With DFT-PBE, we obtain for the (11-20) surface plane of Pb3S2Se (P-3m1, No. 164) (film thickness 8.4 Å) a surface energy of 0.32 J/m2.
Calculations on the (11-20) surface plane of R8 Si (R-3, No. 148) (slab thickness 16.5 Å, H-passivated) with hybrid DFT (HSE06) yield an electron affinity of 3.86 eV.
Calculations on an I dopant on a Se site (site 2 of 3) in WNbSe3Te (P3m1, No. 156) (1 of 12 replaced) with r²SCAN+D3(BJ) (remark: doubtful: the average over energy may be far from the value at the Fermi level itself, and can even change the other way) yield a density of states within about 0.4 eV of the Fermi level of 0.293 states/eV per atom.
With DFT-PBEsol, we obtain for Re4Y2SiGeC2 (Amm2, No. 38) a density of states within about 0.4 eV of the Fermi level of 0.511 states/eV per atom.
With optB88-vdW, we obtain for a sheet of W2S3Se (Pmc21) (2 layers) (remark: doubtful) an ionization energy of 5.70 eV.
With DFT (r2SCAN), we obtain for the (110) surface of Hf4TiN5 (I4/mmm) (4.5 Å film) a density of states within about 0.2 eV of the Fermi level of 0.457 states/eV per atom.
With SevenNet-0 (machine-learned potential), we obtain for a neutral missing Se atom in AlTlSSe (R3m, No. 160) (28-atom cell, μi = μi(pure element)) a defect formation energy of 0.74 eV.
With DFT-PBEsol, we obtain for In substituting for Ga (site 3 of 3) in Y2CoGa8 (P4/mmm) (6.25% In) a density of states within about 0.4 eV of the Fermi level of 0.322 states/eV per atom.
Calculations on PtPd5Ge3 (Amm2, No. 38) with PET-OMat-S (machine-learned potential) yield a shear modulus (Hill average) of 36.31 GPa, a Young's modulus (Hill average) of 100.8 GPa, a highest zone-centre vibration of the computed cell of 230.4 cm⁻¹, an energy of mixing from Pt2Ge and Pd2Ge in the P-62m structure of -18.02 meV/atom, a Poisson's ratio (Hill average) of 0.389 and a longitudinal speed of sound in a polycrystal of 4.221 km/s.
With SCAN, we obtain for a Zn dopant on a Cu site (next to 2 Al and 10 Cu) in Al3Cu5 (C2/m, No. 12) (1 of 15 replaced) a density of states within about 0.4 eV of the Fermi level of 0.267 states/eV per atom.
Calculations on a S dopant on a C site in MoWC2 (P-3m1, No. 164) (1 of 18 replaced) with DFT (LDA) yield a lattice constant a of 2.897 Å, a lattice constant c of 5.726 Å, a mean distance from the doped site to its 6 nearest neighbours of 2.311 Å and a change in volume per atom of 1.863 %.
With HSEsol, we obtain for the (11-20) surface plane of ZnHgSSe (P3m1, No. 156) (film thickness 8.0 Å) an electron affinity of 4.13 eV.